Compound & Symmetry & System & Method & Remark & Result \\
\hline
Si(111) covered with hydrogen except at the reacting site & - & band of the antisymmetric Si-H stretch of SiH2 bonded to Cl and Si (one mode per cell) at the reacting site after the step SiH2Cl2(g) → SiH2Cl* + Cl* (at two neighbouring top atoms (bare Si and bare Si)), supercell cross-section 1.2 nm² & rev-vdW-DF2 & not checked against measurements; the product may have lower forms & infrared intensity (per cell, field normal to the surface) 1.3 km/mol \\
amorphous In-Zn-O with In:Zn = 1:2 & - & O atom (bonded to 2 In and 2 Zn; to 1 In and 3 Zn without the defect; 2.46 Å from the defect) at an O vacancy holding one H (charge +1; as H on metal; the missing O was bonded to 1 In and 3 Zn; nearest metals Zn at 1.9 Å, Zn at 1.9 Å, In at 2.4 Å, Zn at 2.8 Å and In at 3.0 Å) & HSE06 on r²SCAN geometries & such values missed their lab check; a learned potential made the glass; includes a lasting rearrangement of the glass & quadrupole coupling C_Q of ¹⁷O -1.34 MHz \\
single Al adatom at a B-type step on Al(111) with Ni in every other edge site & - & - & DFT (PBEsol) & the same calculation in r2SCAN+rVV10 missed its lab check on metal adatoms; the adatom is metastable, as it's lower once it enters or rearranges the surface; the clean slab's structure differs between functionals; the added element's arrangement is assumed & adsorption energy at the step's foot, from the free atom (negative if bound) -3.833 eV \\
freestanding (101)-oriented Hf$_{0.5}$Zr$_{0.5}$O$_2$ thin film 4 cation layers thick, cut from the ferroelectric orthorhombic Pca2_1 phase & - & c-axis polarization, plane-by-plane Hf/Zr alternation, 1×2 surface supercell, 1 extra O²⁻ on the positive surface and as many missing from the negative surface per 74 Å² & r²SCAN+rVV10 & not checked against measurements; it may have no barrier to the lower form; only metastable; the k-mesh can miss a band edge & electron affinity (from the bulk band edge, polarization's negative face) 2.42 eV \\
BiSbTe3 & P2/m & C on Te's site, an ordered alloy, on the 1a site with 4 Sb + 2 Bi neighbours at a mean 3.21 Å & DD-RSH-CAM & - & distance from the C atom to its nearest neighbour, Sb (charge -2) 2.22 Å; displacement of the C atom from the lattice site (charge -2) 0.82 Å \\
CF$_3$C(O)$_2$CHC(CF$_3$)O(ads) → hfac(ads) + O(ads) step on the Rh(100) surface & - & hfac: hexafluoroacetylacetonate & rev-vdW-DF2 & this method missed its lab check; the barrier may be too low, as DFT didn't follow the whole path & activation barrier from the adsorbed reactant 0.41 eV \\
hydroxylated hexagonal La$_2$O$_3$(0001) surface at a coverage of 10.0 OH nm⁻² & - & C atom (in C3H8AlO2; bonded to H, O and 2 C) of the adsorbed product of the step O-AlMe(OiPr)* + H2O → O-Al(OH)(OiPr)* + CH4 (earlier: AlMe2(OiPr) monomer binds at O-H and loses Me as CH4), surface coverage 0.83 nm⁻² & r²SCAN on r²SCAN+rVV10 geometries & one of several forms of this termination; the surface is metastable, as it has a lower form; the product may have lower forms; a little less sure, as it converged slowly & Bader charge of C (with the core hole, counting its charge) -0.56 e; adsorbate's gain of Bader electrons with the core hole (which overstates the charge transfer) 0.11 \\
amorphous In-Ga oxide (In:Ga = 1:1) & - & Ga atom (bonded to 5 O; 2.51 Å from the defect) at interstitial H (charge +1; as a hydroxyl; nearest metals Ga at 2.4 Å, Ga at 2.5 Å, Ga at 2.5 Å, Ga at 2.6 Å and In at 3.2 Å) & DFT (r2SCAN) & not checked against measurements; a learned potential made the glass; without the cell's charged background, about 0.2 eV higher per unit of positive charge; with the core hole its sign may differ & initial-state Ga 1s binding-energy shift (relative to its element's mean in the defect-free film) 0.13 eV; initial-state Ga 1s binding-energy shift (relative to the same atom without the defect) 0.15 eV \\